DFT results

Crystal	Case	Method	Remark	Result
O vacancy near the amorphous ZrO$_2$/amorphous Al$_2$O$_3$ interface	z = 0.1 Å into a-Al$_2$O$_3$ (z = 0 at interface 1), bonding neighbors: 1 Al, 2 Zr	HSE06	one site in one model; this method missed its lab check	isotropic hyperfine coupling constant A$_{iso}$ of the 91Zr nucleus with the most spin density, charge state -1 7.6 MHz
O vacancy with added H near the interface of orthorhombic Hf0.5Zr0.5O2(100) on amorphous SiO2	at a depth of 0.3 Å in orthorhombic Hf$_{0.5}$Zr$_{0.5}$O$_2$, measured from interface 1	HSE06	one site in one model; this method missed its lab check	isotropic hyperfine coupling constant A$_{iso}$ of the 91Zr nucleus with the most spin density, charge state 0 94.9 MHz